1. IrNi3CuAl5 [P4mm]: revTPSS (remark: doubtful: it includes the strain energy of another functional's geometry) E_f -0.63 eV/atom
2. ordered Hg0.2Mg0.8Te [I-4]: PBEsol E_f -0.68 eV/atom
3. Nb4C3Hf [P63/mmc]: revPBE (remark: doubtful: it includes the strain energy of another functional's geometry) E_f -0.52 eV/atom
4. Zr2NbSiO8 [Cmmm]: PBE E_f -2.86 eV/atom
5. B2 RuZr [Pm-3m]: PBEsol E_f -0.64 eV/atom [lab value: formation enthalpy -150 kJ/mol, or -0.79 eV/atom (calorimetry)]
6. Zn10SSe8Te [Cm]: PET-MAD-S 1.6 (machine-learned potential) E_f -0.85 eV/atom
7. Ga6P4AsSb [Cm]: r2SCAN (remark: doubtful: it includes the strain energy of another functional's geometry) E_f -0.41 eV/atom
8. AgInSn2 [P-6m2]: r2SCAN E_f 0.12 eV/atom
9. HfZrGeTiO8 [I-4]: SevenNet-0 (machine-learned potential) E_f -2.93 eV/atom
10. Pb2TiCrO6 [P4/mmm]: LDA E_f -2.20 eV/atom
11. NaInBr4 [P3m1]: LDA E_f -1.07 eV/atom
12. ordered Ba0.5Sr0.5F2 [R-3m]: PET-MAD-S 1.6 (machine-learned potential) E_f -4.23 eV/atom
13. ordered Hf0.5Zr0.5O2 [I41/a]: WC (remark: doubtful: it includes the strain energy of another functional's geometry) E_f -3.52 eV/atom
14. CaVSi2 [Pnma]: PBE E_f -0.39 eV/atom
15. CdSnSe2 [P4/nmm]: r2SCAN (remark: doubtful: it includes the strain energy of another functional's geometry) E_f -0.28 eV/atom
16. CuZnO2 [P-6m2]: MACE-MPA-0 (machine-learned potential) E_f -1.01 eV/atom
17. Al2PN [P-4m2]: PBEsol E_f -0.73 eV/atom
18. CoAgAl5 [Cm]: PBE (remark: doubtful: it includes the strain energy of another functional's geometry) E_f -0.11 eV/atom
19. CuZn4O5 [I-4m2]: SevenNet-0 (machine-learned potential) E_f -1.25 eV/atom
20. cubic perovskite BaMoO3: PBE E_f -2.38 eV/atom [lab value: formation enthalpy -1234 kJ/mol, or -2.558 eV/atom]
21. Cu2Al3 [P-3m1]: vdW-DF-cx (remark: doubtful: it includes the strain energy of another functional's geometry) E_f -0.13 eV/atom
22. LuTaO4 [I-4m2]: r²SCAN+rVV10 (remark: doubtful: it includes the strain energy of another functional's geometry) E_f -3.59 eV/atom
23. In5AlSb2As4 [Pmm2]: PBEsol E_f -0.17 eV/atom
24. Na6CO [P-6m2]: PBE E_f 0.16 eV/atom
25. Co2NiCu2 [Immm]: PBEsol E_f 0.09 eV/atom
26. anatase-type ZrO2 [I41/amd]: PBEsol E_f -3.52 eV/atom [lab value: ZrO2 (phase not stated): formation enthalpy -258.2 kcal/mol (298 K)]
27. HfTiSi2O8 [I-4m2]: LAK E_f -3.32 eV/atom
28. InGaPI [P4mm]: LDA E_f -0.05 eV/atom
29. NbPC [R-3m]: rev-vdW-DF2 E_f 0.45 eV/atom
30. NbW3S8 [P-6m2]: PBE (remark: doubtful: it includes the strain energy of another functional's geometry) E_f -0.90 eV/atom
31. Ba2Ir2N3F3 [Fmm2]: SevenNet-l3i5 (machine-learned potential) (remark: doubtful: it relaxed to a cell whose proportions differ from the given one's by over 8%) E_f -1.30 eV/atom
32. GeTiN2 [R-3m]: SevenNet-l3i5 (machine-learned potential) E_f -0.37 eV/atom